Simulation summary

Calculations on the (112̄0) surface plane of NiAs-type chromium monotelluride [No. 194] (8.3 Å slab) with DFT-PBE yield a net magnetization of 2.0 μB/atom. Calculations on ZrCl4 [P2/c] with DFT (LDA) yield a formation enthalpy of -2.1 eV per atom. When it is measured, the formation enthalpy is -980.5 kJ/mol (single crystal, 298 K).